GaI3, sheet, on the lattice of InI3; PBE; VBM depth below vacuum 6.47 eV
HgZnSn2O6 (R3); PBEsol; average electron effective mass 0.12 m_0
GeSi2N4 (Pm), uniaxially strained by +1.5% along [100], zero transverse strain; HSE06@PBE; theoretical min. direct gap 4.902 eV
ordered Hf0.5Zr0.5C (P4/mmm); PBEsol; bulk modulus B 246 GPa